With RPBE, we obtain for NaCl [Fm-3m] (in tension along [100], other stresses relaxed) (remark: the same calculation in r2SCAN missed its lab check; in r2SCAN an instability sets in before the peak) an ideal tensile strength (first maximum of the true stress) of 1.62 GPa. Calculations on a substitutional phosphorus impurity at the Σ5 (310)[001] symmetric tilt grain boundary in face-centered cubic copper (one P atom per 0.20 nm² of boundary, pulled along its normal at 0 K with the lateral lattice held, 40-site bicrystal 3.6 Å across at its narrowest with boundaries 12 Å apart) with r2SCAN meta-GGA (remark: not checked against measurements; usually a few % past an instability) yield an ideal tensile strength (maximum normal stress) of 12.2 GPa. Calculations on hexagonal IrAl3 [P63/mmc, hexagonal] (Na3As-type structure, in tension along [2-1-10], other stresses relaxed) with r2SCAN meta-GGA (remark: this method missed its lab check; in r2SCAN an instability sets in before the peak) yield an ideal tensile strength (first maximum of the true stress) of 22.8 GPa and a σ_ideal/E of 0.173. Calculations on InN [P63mc] (wurtzite structure, in tension along [0001], other stresses relaxed) with HSE06 on r2SCAN geometries (remark: the same calculation in r2SCAN missed its lab check) yield an ideal strength in tension, estimated at the strain where the r2SCAN stress peaks of 25.3 GPa. Calculations on ZnO [P63mc] (wurtzite structure, under a constant hydrostatic tension of 2 GPa, in tension along [0001], other stresses relaxed, stress and strain counted from the hydrostatic state) with RPBE (remark: not checked against measurements) yield an ideal tensile strength (first maximum of the true stress) of 14.6 GPa and an engineering strain at the peak of the tensile stress–strain curve of 11.2 %. Calculations on hexagonal BN [P63/mmc, hexagonal] (layered hexagonal structure, in tension along [10-10], other stresses relaxed) with optB88-vdW (remark: the same calculation in r2SCAN+rVV10 missed its lab check) yield an ideal tensile strength (first maximum of the true stress) of 85.0 GPa. With r2SCAN meta-GGA, we obtain for TaN [P-62m] (ε-phase structure, in tension along [0001], other stresses relaxed) (remark: this method missed its lab check; in r2SCAN an instability sets in before the peak) an ideal tensile strength (first maximum of the true stress) of 79.5 GPa and a σ_ideal/E of 0.129. Calculations on hexagonal Re [P63/mmc, hexagonal] (in tension along [2-1-10], other stresses relaxed) with DFT (PBEsol) (remark: the same calculation in r2SCAN missed its lab check; in r2SCAN the structure is unstable, or nearly so, even before it's strained; the structure may change to another form before the highest stress; earlier instabilities weren't tested) yield an ideal tensile strength (first maximum of the true stress) of 23.1 GPa. With r2SCAN meta-GGA, we obtain for an ordered alloy with C substituting for 1 of 16 Ge atoms in Ge [Fd-3m, cubic] (neutral Ge15C cell of symmetry F-43m, in tension along [111], other stresses relaxed) (remark: not checked against measurements; earlier instabilities weren't tested) an ideal tensile strength (first maximum of the true stress) of 11.6 GPa, an engineering strain at the peak of the tensile stress–strain curve of 15 % and a relative change in ideal tensile strength (ITS) compared with the undoped material of -20.6 %. With r2SCAN meta-GGA, we obtain for a perfect crystal of C11b MoSi2 (pulled normal to (103) at 0 K with the lateral lattice held and no shear, in its smallest cell, which allows no slip) (remark: not checked against measurements) an ideal tensile strength (maximum normal stress) of 40.5 GPa. With RPBE, we obtain for Y2O3 [Ia-3] (bixbyite-type structure, in tension along [110], other stresses relaxed) (remark: the same calculation in r2SCAN missed its lab check) an ideal tensile strength (first maximum of the true stress) of 14.7 GPa. Calculations on an ordered alloy with S substituting for 1 of 16 Ru atoms in Ru [P63/mmc, hexagonal] (neutral Ru15S cell of symmetry Pm, in tension along [0001], other stresses relaxed) with DFT (PBEsol) (remark: not checked against measurements; the cell distorts with no load, and only one orientation of that was followed; earlier instabilities weren't tested; the pure host has one before its peak) yield an ideal tensile strength (first maximum of the true stress) of 31.2 GPa, an engineering strain at the peak of the tensile stress–strain curve of 9.4 % and a relative change in ideal tensile strength (ITS) compared with the undoped material of -34.5 %. With DFT (PBEsol), we obtain for the perfect bulk crystal of RuAl with the CsCl-type structure (pulled normal to (111) at 0 K with the lateral lattice held and no shear, in its smallest cell, which allows no slip) (remark: not checked against measurements) an ideal tensile strength (maximum normal stress) of 32.9 GPa. Calculations on cubic InAs [F-43m, cubic] (in tension along [210], other stresses relaxed) with HSE06 on r2SCAN geometries (remark: the same calculation in r2SCAN missed its lab check; a rough estimate, from a coarse k-mesh) yield an ideal strength in tension, estimated at the strain where the r2SCAN stress peaks of 10.9 GPa. Calculations on cubic CdSe [F-43m, cubic] (in tension along [100], other stresses relaxed) with RPBE (remark: the same calculation in r2SCAN missed its lab check; in r2SCAN an instability sets in before the peak) yield an ideal tensile strength (first maximum of the true stress) of 14.5 GPa. With DFT (PBEsol), we obtain for an ordered alloy with Sb on 1 of 16 Mo sites in Mo [Im-3m] (neutral Mo15Sb cell of symmetry Pm-3m, in tension along [100], other stresses relaxed) (remark: not checked against measurements; earlier instabilities weren't tested) an ideal tensile strength (first maximum of the true stress) of 22.6 GPa, an engineering strain at the peak of the tensile stress–strain curve of 12.5 % and a relative change in ideal tensile strength (ITS) compared with the undoped material of -24.9 %. With r2SCAN meta-GGA, we obtain for tetragonal TaAl3 [I4/mmm, tetragonal] (D022 structure, under a constant hydrostatic tension of 2 GPa, in tension along [100], other stresses relaxed, stress and strain counted from the hydrostatic state) (remark: not checked against measurements; in r2SCAN an instability sets in before the peak) an ideal tensile strength (first maximum of the true stress) of 22.6 GPa and an engineering strain at the peak of the tensile stress–strain curve of 15 %. With r2SCAN meta-GGA, we obtain for tetragonal RuO2 [P42/mnm, tetragonal] (rutile-type structure, in tension along [100], other stresses relaxed) (remark: this method missed its lab check; run without spin, though a magnetic state lies lower at the highest stress; in r2SCAN an instability sets in before the peak) an ideal tensile strength (first maximum of the true stress) of 46.5 GPa and a σ_ideal/E of 0.489. With r2SCAN meta-GGA, we obtain for BAs [F-43m] (under a constant hydrostatic pressure of 4 GPa, in tension along [100], other stresses relaxed, stress and strain counted from the hydrostatic state) (remark: not checked against measurements) an ideal tensile strength (first maximum of the true stress) of 58.1 GPa and an engineering strain at the peak of the tensile stress–strain curve of 32.5 %. Calculations on cubic SiC [F-43m, cubic] (under a constant hydrostatic pressure of 8 GPa, in tension along [100], other stresses relaxed, stress and strain counted from the hydrostatic state) with r2SCAN meta-GGA (remark: not checked against measurements) yield an ideal tensile strength (first maximum of the true stress) of 111.2 GPa and an engineering strain at the peak of the tensile stress–strain curve of 35 %. With DFT (PBEsol), we obtain for an ordered alloy with Mn substituting for 1 of 8 Ti atoms in TiN [Fm-3m, cubic] (neutral Ti7MnN8 cell of symmetry Fm-3m, in tension along [100], other stresses relaxed) (remark: not checked against measurements; earlier instabilities weren't tested; the pure host has one before its peak) an ideal tensile strength (first maximum of the true stress) of 30.2 GPa, an engineering strain at the peak of the tensile stress–strain curve of 16.2 % and a relative change in ideal tensile strength (ITS) compared with the undoped material of -15.1 %. With RPBE, we obtain for orthorhombic Rh2Si [Pnma, orthorhombic] (Co2Si-type structure, axes b < a < c, in tension along [100], other stresses relaxed) (remark: the same calculation in r2SCAN missed its lab check) an ideal tensile strength (first maximum of the true stress) of 11.1 GPa. Calculations on hexagonal Si [P63/mmc, hexagonal] (hexagonal-diamond structure, in tension along [10-10], other stresses relaxed) with DFT (PBEsol) (remark: the same calculation in r2SCAN missed its lab check) yield an ideal tensile strength (first maximum of the true stress) of 18.5 GPa. With r2SCAN meta-GGA, we obtain for rhombohedral GeTe [R3m, rhombohedral] (polar rhombohedral structure, in tension along [10-1-1], other stresses relaxed) (remark: this method missed its lab check; the functionals may not fail in the same way) an ideal tensile strength (first maximum of the true stress) of 1.56 GPa and a σ_ideal/E of 0.041.